Crystal; Symmetry; Case; Method; Remark; Result
Sn2BiTaO6; R3; Ga substituting for Sn (site 2 of 2), 1 in 8; GGA-PBEsol; doubtful: it includes the strain energy of another functional's geometry; substitutional energy 0.7 eV
orthorhombic CuSbSnS₄; Imma, orthorhombic; tin-site titanium, substituted fraction x = 1/4; r²SCAN; -; "a 7.445 Å; unit-cell edge length b 7.558 Å; length of lattice vector c 10.63 Å; average bond length at the dopant site (6 nearest neighbors) 2.476 Å; ΔV_atom/V_atom -2.105 %"
L10 FeNi; -; nickel-site tin, 12.5% Sn-doped; r²SCAN; -; "electronic density of states near the Fermi level (within about 0.4 eV) 0.587 states/eV per atom; spin polarisation of the electronic states near the Fermi level -48.22 %; net μ_spin per cell 27.08 μB; maximum local spin moment 2.892 μB"
monoclinic Sn₄GeS₄Se₆; Cm, monoclinic; nanosheet, 2L; HISS; -; theoretical band gap 1.5 eV
monoclinic Sc₅AsSe₅; C2/m, monoclinic; -; r²SCAN; -; average volume per atom 22 Å³/atom
FrVTe2; C2/c; -; HSE; -; net magnetic moment μ 0.5 μ_B/atom
tetragonal Co₂GdB₂C; I4/mmm, tetragonal; (100) face, slab thickness = 5.3 Å; PET-OMat-S (machine-learned potential); -; specific surface energy 2.2 J/m²
hexagonal CuNiTa; P6̄m2, hexagonal; (112̄0) face, slab thickness = 6.2 Å; GGA-PBEsol; -; electronic density of states near the Fermi level (within about 0.2 eV) 1.118 states/eV per atom
HfPtNi4; F-43m; Au substituting for Pt, 1 in 4; r²SCAN; -; substitutional energy 0.5 eV
orthorhombic USeTe; Pnma, orthorhombic; (110) face, slab thickness = 5.5 Å; LDA; doubtful: it includes the strain energy of another functional's geometry; specific surface energy 0.8 J/m²
orthorhombic PdTi₅; Cmmm, orthorhombic; -; GGA-PBEsol; -; electronic density of states near the Fermi level (within about 0.4 eV) 1.443 states/eV per atom
monoclinic Ni₃PtPdGeSi₃; Pm, monoclinic; -; WC; -; electronic density of states near the Fermi level (within about 0.4 eV) 0.360 states/eV per atom